Calculated properties

HfCo6Ge3Si3 in P-6m2 | r2SCAN | density of states within about 0.4 eV of the Fermi energy 0.541 states/eV per atom
NbSeTe in P3m1, +2.25% biaxial strain in the (0001) plane, other dimensions held | PBE+D3(BJ) (remark: doubtful) | density of states within about 0.4 eV of the Fermi energy 0.761 states/eV per atom
Ru5NiGe3Si3 in Imm2 | PBEsol+SOC | density of states within about 0.4 eV of the Fermi energy 0.433 states/eV per atom
WHf2SiO8 in P3m1 | PBEsol | density of states within about 0.4 eV of the Fermi energy 0.376 states/eV per atom
Fe2CoPd intermetallic in Pmmm, -1.5% biaxial strain in the (010) plane | PBEsol | density of states within about 0.4 eV of the Fermi energy 0.798 states/eV per atom | spin polarization near the Fermi level -57.79 % | maximum local spin moment 2.786 Bohr magnetons | strain energy per atom 2.945 meV atom⁻¹ | mean in-plane stress σ∥ (positive = tensile) -2.761 GPa
sodium iron manganese oxide (NaFeMnO4) in Imma, -1.5% uniaxial strain along [001] | PBEsol | density of states within about 0.4 eV of the Fermi energy 0.347 states/eV per atom | spin polarization near the Fermi level -8.62 % | maximum local spin moment 3.837 Bohr magnetons
HfZrN2 in C2/m, R-3m order | rev-vdW-DF2 | density of states within about 0.4 eV of the Fermi energy 0.309 states/eV per atom
tungsten hafnium oxide (W3HfO8) in P2/m | PBE | density of states within about 0.4 eV of the Fermi energy 0.410 states/eV per atom | arithmetic mean of the Voigt and Reuss shear moduli 111.0 GPa | Young's modulus E in the Hill approximation 289.5 GPa
NiAu2O4 in I41/a | PBE (remark: doubtful) | density of states within about 0.4 eV of the Fermi energy 0.418 states/eV per atom
hexagonal CuSe, +1% biaxial strain in the (0001) plane | PBEsol | density of states within about 0.4 eV of the Fermi energy 0.349 states/eV per atom | strain energy per atom 2.342 meV atom⁻¹ | mean in-plane stress σ∥ (positive = tensile) 1.993 GPa
Ga6SbPTe4 in C2/m | PBEsol | density of states within about 0.4 eV of the Fermi energy 0.339 states/eV per atom
niobium molybdenum nitride (Nb2MoN3) in P-6m2, -3% uniaxial strain along [1-100] | r2SCAN | density of states within about 0.4 eV of the Fermi energy 0.344 states/eV per atom | strain energy per atom 16.19 meV atom⁻¹ | uniaxial normal stress (compression negative) -16.41 GPa
Nb2TiVO8 in Pmmm | r2SCAN (remark: doubtful: the cells may be in different spin or electronic states, so their differences needn't come from the stated change) | density of states within about 0.4 eV of the Fermi energy 0.389 states/eV per atom
AuAg12In3 intermetallic in Pmmm, -0.8% uniaxial strain along [010] | LAK | density of states within about 0.4 eV of the Fermi energy 0.279 states/eV per atom
ordered W0.75Mo0.25Fe2 in P3m1 | PBE (remark: doubtful) | density of states within about 0.4 eV of the Fermi energy 1.160 states/eV per atom | spin polarization near the Fermi level 8.19 % | maximum local spin moment 1.189 Bohr magnetons
lead vanadium germanide (PbVGe2) in P3m1 | r2SCAN | density of states within about 0.4 eV of the Fermi energy 0.638 states/eV per atom | spin polarization near the Fermi level 35.60 % | maximum local spin moment 2.463 Bohr magnetons